- SrVCoP₂ (I4̄m2, no. 119), substitutional Mn on the Co site, 1 in 5: HSE06 average DOS within approximately ±0.4 eV of the Fermi level 0.286 states/eV per atom, spin polarization near the Fermi level 26.04 %, total spin moment m_s of the cell 18.63 μ_B, largest atomic spin magnetic moment 3.567 μ_B
- HgZnTe2 (Pmn21), (100) surface, 6.6 Å film: HSE06 avg. NN distance r_NN 2.661 angstrom, film thickness (nucleus to nucleus) 4.991 angstrom, minimum distance between any two atoms 2.599 angstrom
- ordered Hf₂.₅Zr₀.₅ZnP (Cm, no. 8): BLYP (remark: doubtful: it includes the strain energy of another functional's geometry) ΔE_f -0.5 eV/atom
- ZrGeO4 (P21/c), (010) surface, 4.7 Å film: WC (remark: doubtful: it includes the strain energy of another functional's geometry) specific surface energy 1.1 J m-2